DFT results

Compound  Case  Theory  Remark  Electron barrier (interface that the polarization points away from) [eV]  Electron barrier (interface that the polarization points toward) [eV]  Hole barrier (interface that the polarization points away from) [eV]  Hole barrier (interface that the polarization points toward) [eV]
(001)-oriented polar orthorhombic Hf<sub>0.5</sub>Zr<sub>0.5</sub>O<sub>2</sub> (space group Pca2_1) between short-circuited (110)-oriented tungsten electrodes  10 cation layers thick, ordered alloy, bcc W strained to match the film, abrupt interfaces, single domain, polarization referenced to cubic fluorite  TASK on r²SCAN+rVV10 geometries  the same calculation in HSE06 missed its lab check  1.86  2.28  3.48  3.06
shorted PbTiO<sub>3</sub>-based FeCAP (P4mm phase, (001) orientation) with Pt(001) electrodes  17 cation layers, PbO-terminated, -2% biaxial strain, fcc Pt strained to match the film, abrupt interfaces, single domain  PBEsol with a finer k-mesh on r²SCAN+rVV10 geometries  the same calculation in HSE06 missed its lab check  1.36  0.74  0.37  0.99